1. orthorhombic GaAg2SbS4 in #31: DFT (r2SCAN) hole mass (along b) 0.78 m_e, hole mass (along c) 0.89 m_e, hole mass (along a) 1.2 m_e